Computed values

Formula & Space group & System & Theory & Remark & Ionization potential [eV] & measured \\
\hline
(100)-oriented In$_{3}$AsSb$_{2}$ surface & I-4m2, #119 & 9.2 Å film & GGA-PBE & - & 4.6 & - \\
(100)-oriented Ga$_{4}$AlPAs$_{4}$ surface & Imm2, #44 & 8.0 Å film & r²SCAN & - & 5.4 & - \\
lautite (CuAsS) & - & (100) surface, 5.6 Å film & r²SCAN & - & 4.6 & - \\
(11-20)-oriented CdHgSeTe surface & P3m1, #156 & 11.4 Å film & HSEsol & - & 5.7 & - \\
GaTeCl & Pnnm, #58 & nanosheet, 3 layers & LDA & - & 6.7 & - \\
(110)-oriented AlN surface & F-43m, #216 & 7.7 Å film & PBE+D3 & - & 5.5 & AlN (P63mc): ionisation energy 9.5 eV (air-exposed epitaxial film, unchanged after sputter and anneal, synchrotron ARUPS) \\
(100)-oriented Ag$_{2}$S surface & Cmcm, #63 & 9.3 Å film & GGA-PBEsol & - & 5.6 & - \\
(010)-oriented ordered CdS$_{0.75}$Se$_{0.25}$ surface & Cm, #8 & 6.4 Å film & LDA & - & 6.2 & - \\
(11-20)-oriented ordered InAs$_{0.5}$P$_{0.5}$ surface & P3m1, #156 & 6.3 Å film & LDA & - & 5.5 & - \\
(11-20)-oriented ordered Sn$_{0.25}$Si$_{0.75}$C surface & R3m, #160 & 8.1 Å film & GGA-PBE & - & 4.9 & - \\
InBr3 & C2/m & sheet, 1 layer & LDA & - & 7.1 & - \\
3R-MoSe$_{2}$ & - & nanosheet, 3 layers & LDA+SOC & doubtful & 5.1 & - \\
Cd2SbPO6 & - & sheet & LDA & doubtful & 6.6 & - \\
α-PbF2 & Pnma & (010) surface, 5.8 Å film & r²SCAN & - & 6.3 & - \\
(11-20)-oriented Pb$_{5}$SSe$_{2}$Te$_{2}$ surface & R3m, #160 & 4.4 Å film & PW91 & - & 4.7 & - \\
(0001)-oriented Na3As-type Na$_{3}$Sb surface & - & 4.7 Å film & LDA & - & 3.0 & Na3Sb (P63/mmc): ionisation energy 3.1 eV (film, effective photoemission threshold of photocathode) \\
(001)-oriented NaBiSe$_{2}$ surface & Fd-3m, #227 & 12.1 Å film & LDA & - & 5.2 & - \\
Al2AsSb & R3m & (11-20) surface, 8.5 Å film & PBEsol+D3(BJ) & - & 5.1 & - \\
SnSb$_{2}$Te$_{4}$ & R-3m, #166 & nanosheet, 1 layer & rVV10 & - & 5.1 & - \\
LuAuSn & F-43m & (110) surface, 4.6 Å film & r²SCAN+D3(BJ) & - & 3.9 & - \\
GeSb2Se4 & R3m & sheet, 1 layer & LDA & doubtful & 5.6 & - \\
PbSnI6 & R3 & sheet, 1 layer & HSE06@PBE & - & 6.7 & - \\
ordered W$_{0.5}$Mo$_{0.5}$S$_{2}$ & - & nanosheet, under +2% of biaxial strain in its plane & vdW-DF2 & - & 6.0 & - \\
(100)-oriented theta-Al$_{2}$O$_{3}$ surface & - & 17.4 Å film & GGA-PBE & - & 6.8 & - \\